r²SCAN gives BaPt₅Si₂ in Immm a mean Bader charge (Ba) of 1.31 e, a mean Bader charge (Pt) of -0.77 e and a mean Bader charge (Si) of 1.27 e.